Simulation summary

the reactant complex of the gas-phase protolysis WO(CH3O)3Cl + CH3OH → WO(CH3O)4 + HCl, singlet | PBE0-D3(BJ)//ωB97X-D3(BJ) (remark: not checked against measurements) | H − H(separated reactants) at 298 K: -55.5 kJ/mol